r²SCAN, from the optical spectrum run on TaVMn2 (space group Fm-3m) finished: plasma energy of the free electrons = 3.68 eV
r²SCAN, from the optical spectrum run on Mn2Si (space group P63/mmc, hexagonal) finished: plasma energy of the free electrons = 4.39 eV
r²SCAN+rVV10, from the optical spectrum run on Si3C2 (space group R3m, rhombohedral) finished: plasma energy of the free electrons = 4.25 eV
r²SCAN, from the optical spectrum run on potassium hexaboride (KB6) (space group Pm-3m, cubic) finished: plasma energy of the free electrons = 4.57 eV
r²SCAN+rVV10, from the optical spectrum run on Mg3Pt4In8 (space group Pm-3m) finished: plasma energy of the free electrons = 5.45 eV
r²SCAN, from the optical spectrum run on VRu2Rh8Ir (space group Pmm2, orthorhombic) finished: plasma energy of the free electrons = 4.50 eV
r²SCAN, from the optical spectrum run on Ag4Br (space group Cmcm, orthorhombic) finished: plasma energy of the free electrons = 4.14 eV
r²SCAN, from the optical spectrum run on Ta2O3F3 (space group R-3m, rhombohedral), wavelength: 633, thickness: 10 finished: plasma energy of the free electrons = 3.54 eV